Simulation summary

BiOS (I4/mmm)
functional: r²SCAN and r²SCAN+rVV10
static relative permittivity: 55.8

Ag2CdSiSe2S2 (C2, #5)
functional: DFT-r2SCAN
static relative permittivity: 9.7